A-La₂O₃, Hf_La-V_La complex, charge -3, spin 1/2, about C1 symmetry, nucleus: La with 7 O at 2.32 to 2.90 Å, 3.75 Å from the atom with the most spin by DD-PBE0 on HSE06 geometries (remark: not fully relaxed; probably depends on the cell's size; the isotropic part lacks core polarization) -> isotropic ¹³⁹La hyperfine coupling a 34.5 MHz, axial ¹³⁹La hyperfine coupling b (A∥ = a + 2b) 5.24 MHz